{"compound": "orthorhombic Li₂O", "space_group": "Pnma", "system": "+1.2% biaxial strain parallel to (001)", "method": "vdW-DF3-opt1", "energy relative to the unstrained cell [meV/atom]": 1.194, "mean in-plane stress, positive in tension [GPa]": 2.121}
{"compound": "monoclinic HgCN₂", "space_group": "P2₁/c", "system": "+1.5% biaxial strain parallel to (010)", "method": "rVV10", "energy relative to the unstrained cell [meV/atom]": 1.380, "mean in-plane stress, positive in tension [GPa]": 0.914}
{"compound": "monoclinic InGa₂BSb₄", "space_group": "Pm", "system": "+2% biaxial strain parallel to (001)", "method": "MACE-MPA-0 (machine-learned potential)", "energy relative to the unstrained cell [meV/atom]": 6.124, "mean in-plane stress, positive in tension [GPa]": 1.710}
{"compound": "MoN2", "space_group": "P-6m2", "system": "-3% biaxial strain in the (0001) plane", "method": "B1WC", "energy relative to the unstrained cell [meV/atom]": 40.45, "mean in-plane stress, positive in tension [GPa]": -24.04}
{"compound": "HfSn3S3Se5", "space_group": "P3m1", "system": "+1.5% uniaxial strain along [11-20]", "method": "r2SCAN+D3(BJ)", "energy relative to the unstrained cell [meV/atom]": 1.913, "uniaxial stress, positive in tension [GPa]": 1.622}
{"compound": "rhombohedral ZnAlAsSe", "space_group": "R3m", "system": "-0.5% biaxial strain parallel to (0001)", "method": "r²SCAN", "energy relative to the unstrained cell [meV/atom]": 0.581, "mean in-plane stress, positive in tension [GPa]": -0.771}
{"compound": "rhombohedral KNbO₃", "space_group": "R3m", "system": "+1% biaxial strain parallel to (10-10)", "method": "vdW-DF", "energy relative to the unstrained cell [meV/atom]": 0.946, "mean in-plane stress, positive in tension [GPa]": 0.726}
{"compound": "monoclinic Ag₂CdSnSTe₃", "space_group": "Cm", "system": "ε_[010] = -1%, uniaxial", "method": "r2SCAN+rVV10", "energy relative to the unstrained cell [meV/atom]": 0.380, "uniaxial stress, positive in tension [GPa]": -0.395}